* Cu1 F6 Ge1 (space group No. 2), (001) plane strained biaxially by -1.5%, remaining dimensions unchanged: evGW@r2SCAN calculated energy band gap 9.43 eV
* Al2SiS (space group I-42d): DFT-PBEsol static k value 13.4
* TiTe3 (space group P21/m): HSE06+D3(BJ) formation enthalpy -0.62 eV per atom
* Mg1 O4 Se1 (space group No. 63): BLYP calculated energy band gap 3.28 eV